Simulation summary

PBE0-D3(BJ)/SMD//B3LYP-D4 with 12 explicit outer waters run on aqueous complexation of the [Ag(H2O)4]⁺ cation by the CH2N5⁻ anion to produce [Ag(CH2N5)(H2O)] + 3 H2O, ligand, in any protonation state: 5-aminotetrazolate (remark: the same calculation in ωB97M-V/SMD missed its lab check; the method's mean absolute error on like measurements is 2.2 log units) finished: log₁₀ K_bind (25 °C) = 4.3
PBE0-D3(BJ)/SMD//B3LYP-D4 with no outer waters run on the aqueous equilibrium [Au(H2O)4]³⁺ + C3H4N2 ⇌ [Au(C3H4N2)(H2O)3]³⁺ + H2O, ligand, in any protonation state: pyrazole (remark: the same calculation in ωB97M-V/SMD missed its lab check; the method's mean absolute error on like measurements is 8.8 log units) finished: log₁₀ K_bind (25 °C) = 16.9
ωB97M-V/C-PCM//B3LYP-D4 with no outer waters run on ligand exchange [Ca(H2O)9]²⁺ + H3SiO4⁻ ⇄ [Ca(H3SiO4)(H2O)6]⁺ + 3 H2O in aqueous medium, ligand, in any protonation state: silicate (remark: the same calculation in ωB97M-V/SMD missed its lab check) finished: log₁₀ K_bind (25 °C) = 12.1
PBE0-D3(BJ)/SMD//B3LYP-D4 with 12 explicit outer waters run on the aqueous equilibrium [AlF(H2O)5]²⁺ + F⁻ ⇌ [AlF2(H2O)4]⁺ + H2O (remark: the same calculation in ωB97M-V/SMD missed its lab check; the method's mean absolute error on like measurements is 2.2 log units) finished: log₁₀ K_bind (25 °C) = 5.2
DLPNO-CCSD(T)/CBS//B3LYP-D4 plus ωB97M-V/SMD solvation with no outer waters run on aqueous-phase ligand exchange [Cu(C2H3O2)(H2O)] + C2H3O2⁻ ⇌ [Cu(C2H3O2)2]⁻ + H2O, ligand, in any protonation state: acetate (remark: the same calculation in ωB97M-V/SMD missed its lab check; the method's mean absolute error on like measurements is 9.5 log units) finished: log₁₀ K_bind (25 °C) = 5.7
ωB97M-V/SMD//B3LYP-D4 with no outer waters run on inner-sphere complex formation in water ([Cr(H2O)6]³⁺ + F⁻ ⇌ [CrF(H2O)5]²⁺ + H2O) (remark: this method missed its lab check; the method's mean absolute error on like measurements is 8.1 log units) finished: log₁₀ K_bind (25 °C) = 24.6, standard Gibbs free energy of reaction at 25 °C = -140.5 kJ mol⁻¹
ωB97M-V/C-PCM//B3LYP-D4 with no outer waters run on complex formation equilibrium C3H4N2 + [Pd(H2O)4]²⁺ ⇌ [Pd(C3H4N2)(H2O)3]²⁺ + H2O in aqueous medium, ligand, in any protonation state: imidazole (remark: the same calculation in ωB97M-V/SMD missed its lab check) finished: log₁₀ K_bind (25 °C) = 16.2
LC-ωPBE-D3(BJ)/SMD//B3LYP-D4 with no outer waters run on [Au(H2O)2]⁺(aq) + Cl⁻(aq) ⇌ [AuCl(H2O)](aq) + H2O (remark: the same calculation in ωB97M-V/SMD missed its lab check; the method's mean absolute error on like measurements is 8.8 log units) finished: log₁₀ K_bind (25 °C) = 18.6
PBE0-D3(BJ)/SMD//B3LYP-D4 with no outer waters run on aqueous-phase ligand exchange [Zn(HO2)2(H2O)3] + HO2⁻ ⇌ [Zn(HO2)3(H2O)2]⁻ + H2O, ligand, in any protonation state: peroxide (remark: the same calculation in ωB97M-V/SMD missed its lab check; the method's mean absolute error on like measurements is 8.8 log units) finished: log₁₀ K_bind (25 °C) = 7.7
ωB97M-V/SMD//B3LYP-D4 with 12 explicit outer waters plus a DLPNO-CCSD(T) correction found without them run on aqueous-phase ligand exchange between [PtCl2(H2O)2] and Cl⁻ yielding [PtCl3(H2O)]⁻ + H2O (remark: the same calculation in ωB97M-V/SMD missed its lab check; the method's mean absolute error on like measurements is 2.3 log units) finished: log₁₀ K_bind (25 °C) = 4.9
PBE0-D3(BJ)/SMD//B3LYP-D4 with no outer waters run on complexation equilibrium [VF4(H2O)2]⁻(aq) + F⁻(aq) ⇌ [VF5(H2O)]²⁻(aq) + H2O (remark: the same calculation in ωB97M-V/SMD missed its lab check; the method's mean absolute error on like measurements is 8.8 log units) finished: log₁₀ K_bind (25 °C) = 8.8
PBE0-D3(BJ)/SMD//B3LYP-D4 with no outer waters run on aqueous complexation of the [La(HO2)2(H2O)5]⁺ cation by the HO2⁻ anion to produce [La(HO2)3(H2O)3] + 2 H2O, ligand, in any protonation state: peroxide (remark: the same calculation in ωB97M-V/SMD missed its lab check; the method's mean absolute error on like measurements is 8.8 log units) finished: log₁₀ K_bind (25 °C) = 8.8